Calculated properties

PtNi4Zn [Cmmm] (spins alternating (001) planes) was studied in r²SCAN, where its density of states within about 0.2 eV of the Fermi level equals 1.512 states/eV per atom and its largest spin moment on one atom equals 0.000 μB.
Within HISS+SOC, orthorhombic Ni1 Pt2 Ta1 [Pmmn] is found to have a density of states within about 0.2 eV of the Fermi level of 0.316 states/eV per atom.
Within GGA-PBEsol, tetragonal C1 Ge1 Si1 [I-4m2] (+3% biaxial strain in the (001) plane) is found to have a density of states within about 0.2 eV of the Fermi level of 0.142 states/eV per atom, an energy relative to the unstrained cell of 10.53 meV/atom and a mean in-plane stress, positive in tension of 3.915 GPa.
Within GGA-PBEsol, rhombohedral Co3 Ni3 Ru1 [R3m] (+1.5% biaxial strain in the (0001) plane) is found to have a density of states within about 0.2 eV of the Fermi level of 1.388 states/eV per atom, a spin polarisation near the Fermi level of -53.48 %, a largest spin moment on one atom of 1.733 μB, an energy relative to the unstrained cell of 7.998 meV/atom and a mean in-plane stress, positive in tension of 7.388 GPa.
Within r²SCAN, orthorhombic Cu4 Ni1 Ru1 [Amm2] is found to have a density of states within about 0.2 eV of the Fermi level of 0.775 states/eV per atom.
Within optB88-vdW, monoclinic Hf1 Se6 Ta1 Zr1 [Cm] (on the lattice of HfZrTaS6) is found to have a density of states within about 0.2 eV of the Fermi level of 0.321 states/eV per atom.
A15 V3Ir was studied in GGA-PBEsol (remark: doubtful), where its density of states within about 0.2 eV of the Fermi level equals 0.726 states/eV per atom.
Within vdW-DF-cx+SOC, tetragonal Cr3 Ga4 Mn1 [P4/mmm] is found to have a density of states within about 0.2 eV of the Fermi level of 0.665 states/eV per atom, a largest spin moment on one atom of 2.499 μB and a largest orbital moment on one atom, in size of 0.043 μB.
Zn3N2 [Fmmm] was studied in DFT-LDA, where its density of states within about 0.2 eV of the Fermi level equals 0.087 states/eV per atom.
Within HSE, rhombohedral Co1 Pd1 Si4 [R-3m] (on the lattice of RuPdSi4) is found to have a density of states within about 0.2 eV of the Fermi level of 0.151 states/eV per atom.
tetragonal Ag6 In1 V1 [P4/mmm] was studied in HSE (remark: not the ground state), where its density of states within about 0.2 eV of the Fermi level equals 0.311 states/eV per atom, its spin polarisation near the Fermi level equals -0.82 % and its largest spin moment on one atom equals 3.071 μB.
Within GGA-PBEsol, monoclinic antimony monophosphide [C2/m] (at 1 GPa) is found to have a density of states within about 0.2 eV of the Fermi level of 0.244 states/eV per atom and a mean Fermi velocity of 9.200 10⁵ m/s.
Within rev-vdW-DF2, monoclinic Cu1 Se6 V2 [C2/m] (on the lattice of CuNb2Se6) is found to have a density of states within about 0.2 eV of the Fermi level of 0.465 states/eV per atom.
Within GGA-PBEsol, CaSr3Pd [I4mm] is found to have a density of states within about 0.2 eV of the Fermi level of 0.734 states/eV per atom, a shear modulus (Hill average) of 11.48 GPa, a Young's modulus (Hill average) of 28.37 GPa, an elastic constant C11 of 42.82 GPa, an elastic constant C12 of 10.32 GPa and an elastic constant C13 of 8.89 GPa.
Within WC, trigonal C5 Si3 Ta1 Ti1 [P3m1] is found to have a density of states within about 0.2 eV of the Fermi level of 0.305 states/eV per atom.
Within HSE, orthorhombic Nb1 Sb1 Ti2 [Ama2] (-1.5% biaxial strain in the (001) plane) is found to have a density of states within about 0.2 eV of the Fermi level of 0.806 states/eV per atom.
orthorhombic Li1 Pt1 [Pmmn] was studied in r²SCAN, where its density of states within about 0.2 eV of the Fermi level equals 0.516 states/eV per atom and its mean Fermi velocity equals 4.761 10⁵ m/s.
cubic Ga1 Sc3 [Pm-3m] was studied in TPSS, where its density of states within about 0.2 eV of the Fermi level equals 1.646 states/eV per atom and its mean Fermi velocity equals 1.959 10⁵ m/s.
orthorhombic Co1 Ni1 [Pmma] (at 20 GPa) was studied in GGA-PBEsol, where its density of states within about 0.2 eV of the Fermi level equals 0.972 states/eV per atom, its mean Fermi velocity equals 2.772 10⁵ m/s, its spin polarisation near the Fermi level equals -70.22 %, its shear modulus (Hill average) equals 138.2 GPa, its Young's modulus (Hill average) equals 363.7 GPa and its largest spin moment on one atom equals 1.671 μB. Experiment gives Co1 Ni1 (Fm-3m) at ambient pressure an ordered moment of 1.8 μB (for Co, neutron diffraction). Experiment gives Co1 Ni1 (fcc, Fm-3m) at ambient pressure a shear modulus of 69.6 GPa and a Young's modulus of 183.4 GPa (tensile test).
tetragonal Fe1 Ni4 Pt4 [I4/mmm] (-2.4% uniaxial strain along [100], other dimensions held) was studied in vdW-DF2, where its density of states within about 0.2 eV of the Fermi level equals 0.974 states/eV per atom, its spin polarisation near the Fermi level equals -18.11 % and its largest spin moment on one atom equals 2.815 μB.
Within WC, tetragonal Al6 Mg1 Sc1 [P4/mmm] (+1% biaxial strain in the (001) plane) is found to have a density of states within about 0.2 eV of the Fermi level of 0.431 states/eV per atom.
Within GGA-PBEsol, tetragonal Ag2 Ca3 Ga1 [P4/mmm] (-1% biaxial strain in the (100) plane) is found to have a density of states within about 0.2 eV of the Fermi level of 0.610 states/eV per atom, an energy relative to the unstrained cell of 1.352 meV/atom and a mean in-plane stress, positive in tension of -0.830 GPa.
Within r²SCAN, Ba2PtO2F2 [I4/mmm] (-3.6% biaxial strain in the (110) plane) is found to have a density of states within about 0.2 eV of the Fermi level of 0.348 states/eV per atom and a mean in-plane stress, positive in tension of -5.742 GPa.
tetragonal Rh1 Ti8 [I4/mmm] (at 12 GPa) was studied in r²SCAN, where its density of states within about 0.2 eV of the Fermi level equals 1.524 states/eV per atom.
orthorhombic Co1 Hf4 Ru3 [Pmmm] (-1% biaxial strain in the (001) plane) was studied in GGA-PBEsol, where its density of states within about 0.2 eV of the Fermi level equals 0.528 states/eV per atom, its spin polarisation near the Fermi level equals 23.14 %, its largest spin moment on one atom equals 0.601 μB, its energy relative to the unstrained cell equals 3.550 meV/atom and its mean in-plane stress, positive in tension equals -3.542 GPa.
Within vdW-DF2, orthorhombic nickel monogermanide [Pnma] is found to have a density of states within about 0.2 eV of the Fermi level of 0.324 states/eV per atom.
Ti6Si2BC [C2/m] (+1% biaxial strain in the (001) plane) was studied in r²SCAN, where its density of states within about 0.2 eV of the Fermi level equals 0.621 states/eV per atom, its energy relative to the unstrained cell equals 2.505 meV/atom and its mean in-plane stress, positive in tension equals 2.928 GPa.
OsRhPtNi [Pmmm] was studied in GGA-PBEsol, where its density of states within about 0.2 eV of the Fermi level equals 1.440 states/eV per atom and its mean Fermi velocity equals 3.153 10⁵ m/s.
Within WC, tetragonal Ir1 Sc3 Zn2 [P4/mmm] is found to have a density of states within about 0.2 eV of the Fermi level of 0.714 states/eV per atom.
rhombohedral dibismuth triselenide [R-3m] (at 2 GPa) was studied in vdW-DF, where its density of states within about 0.2 eV of the Fermi level equals 0.354 states/eV per atom.
Within GGA-PBEsol, tetragonal Cu1 Ir5 [P4/mmm] (on the lattice of Ni5Cu) is found to have a density of states within about 0.2 eV of the Fermi level of 0.617 states/eV per atom.
Within r²SCAN, tetragonal Al1 Ir3 [I4/mcm] (at 10 GPa) is found to have a density of states within about 0.2 eV of the Fermi level of 0.655 states/eV per atom.